| formula | space group | theory | calculated widest gap near the Fermi level [eV] | calculated gap between filled and empty levels [eV] |
|---|---|---|---|---|
| AlBNP | R3m | DD-PBE0 | 1.635 | 1.635 |